Simulation summary

At the r2SCAN on HSE06 geometries level, a N–Ti defect pair (N_O–Ti_In) in cubic indium oxide (charge +3, spin 1/2, on the In site with 6 O at a mean 2.19 Å, about C1 symmetry, nucleus: In with 5 O at 2.11 to 2.18 Å, 2.63 Å from the atom with the most spin) shows a quadrupole coupling eQVzz/h of ¹¹⁵In of 273 MHz and a net spin on the atom (in its Voronoi cell) of 0.010 electrons.